AgV2Br6 (P-31m)
functional: HSE06
magnitude of the largest V magnetic moment within atomic spheres: 2.52 μB

Ca2TaNbN4 (P2/m)
functional: r2SCAN
PDOS(EF) of calcium 3d orbitals per eV per atom of Ca: 0.17
PDOS(EF) of tantalum 5d orbitals per eV per atom of Ta: 0.64
PDOS(EF) of niobium 4d orbitals per eV per atom of Nb: 1.13
PDOS(EF) of nitrogen 2p orbitals per eV per atom of N: 0.14